Calculated properties

Calculations on an O atom (bonded to 3 In and 1 Ga at 2.02 to 2.22 Å) in amorphous multicomponent oxide with In, Ga and Zn cations in a mole ratio of 3:1:2 (defect-free, quenched sample 3) with r²SCAN with semicore states (remark: such values missed their lab check; a learned potential made the glass) yield a quadrupole coupling C_Q of ¹⁷O of -1.63 MHz.

Calculations on the RhI* → Rh* + I* step on the mixed Al–Rh-terminated RhAl(110) slab with harmonic transition-state theory on r²SCAN+rVV10//rev-vdW-DF2 (remark: the same calculation in rev-vdW-DF2 missed its lab check on barriers) yield a log10 of the forward rate constant in s⁻¹ (200 °C) of 8.3, a log10 of the forward rate constant in s⁻¹ (300 °C) of 9.0, a log10 of the forward rate constant in s⁻¹ (400 °C) of 9.5 and a log10 of the backward rate constant in s⁻¹ (300 °C, per site at unit coverages) of 9.9.

With r²SCAN+rVV10, we obtain for the etch step (*O)3Si(CH3) + HF(g) + NH3(g) → (*O)3SiF + CH4(g) + NH3(g) (HF replacing CH3, with NH3 as the proton's relay) on a-SiO₂ surface at a coverage of 4.1 Si-CH₃ nm⁻² (at the Si that starts bonded to O at 1.61, O at 1.64, O at 1.66 and C at 1.84 Å, whose 1.84 Å bond breaks, 1.45 nm² cell) (remark: one patch of a glass that a learned potential made; one site of one small amorphous model) a calculated gap of the thin slab with its surface states (before the step) of 6.14 eV.

Calculations on the reaction Ru(tmm)(CO)3 → Ru(tmm)(CO)2* + CO (Ru(tmm)(CO)3 = tricarbonyl(trimethylenemethane)ruthenium) at a full inhibitor layer of butanethiol (bound by BuSH + OH* → C4H9S* + H2O; 3.8 per nm²) on disordered RuO2 layer on Ru(0001), with 3.8 OH per nm² (a model of ruthenium's native oxide) (1.57 nm² cell) with optB88-vdW//r²SCAN+rVV10 (remark: not checked against measurements; its electronic state is in doubt; one patch of a glass that a learned potential made; other bonds change too) yield a reaction energy (from the separated reactants to the separated products) of 1.70 eV.